According to rev-vdW-DF2//r²SCAN+rVV10, the reaction O-SiPh(OMe)2* + H2O → O-SiPh(OH)(OMe)* + MeOH (co-reactant's ligand exchange; following O-H* + SiPh(OMe)3 → O-SiPh(OMe)2* + MeOH; the grafted Si is bonded to one O of the surface) on OH-covered a-SiO2 with 4.1 OH nm⁻² (1.45 nm² cell) (remark: r2SCAN+rVV10 missed its lab check on barriers; a higher saddle may lie on the way; one patch of a glass that a learned potential made) has an E_a (relative to the adsorbed state) of 1.18 eV, an apparent activation energy (TS relative to the separated reactants) of 0.61 eV and a reverse barrier from the adsorbed products of 0.67 eV.
At the HSE06-D3(BJ)//r²SCAN+rVV10 with a ωB97M-V cluster correction level, the etch step (*N)2(*NH)Si(OH) + HF(g) → (*N)2SiF(OH)···*NH2 (HF adding across the Si-N back bond (to *NH)) on β-Si3N4(0001) surface with 6.0 NH2 groups and 6.0 NH groups per nm² (1.50 nm² cell) (remark: r2SCAN+rVV10 missed its lab check on barriers; a higher saddle may lie on the way) shows a forward barrier from the adsorbed state of 1.35 eV, an E(TS) − E(separated reactants) of 0.70 eV and a reverse activation energy of 0.23 eV.
At the HSE06-D3(BJ)//r²SCAN+rVV10 level, the reaction O-H* + GaMe3 → O-GaMe2* + CH4 (first ligand exchange) on OH/H-terminated Si(100)-(2×1), one of each per dimer, with all OH groups on the same side of the dimer row (1.18 nm² cell) (remark: r2SCAN+rVV10 missed its lab check on barriers) shows an E_a (relative to the adsorbed state) of 0.90 eV, an apparent activation energy (TS relative to the separated reactants) of 0.00 eV and a reverse barrier from the adsorbed products of 1.54 eV.